Calculated properties

| compound | space group | case | method | result |
|---|---|---|---|---|
| B4C | Cm | interstitial Fe | HSE06 | d_NN(Fe–B) at q = +2 2.02 angstrom; d_NN(Fe–B) at q = +1 2.01 angstrom; d_NN(Fe–B) at q = 0 1.92 angstrom; d_NN(Fe–B) at q = -1 1.89 angstrom; d_NN(Fe–B) at q = -2 1.92 angstrom |
| zinc-blende BP | F-43m, cubic | Fe interstitial defect | DD-RSH-CAM | d_NN(Fe–B) at q = +2 2.06 angstrom; d_NN(Fe–B) at q = +1 2.03 angstrom; d_NN(Fe–B) at q = 0 2.02 angstrom |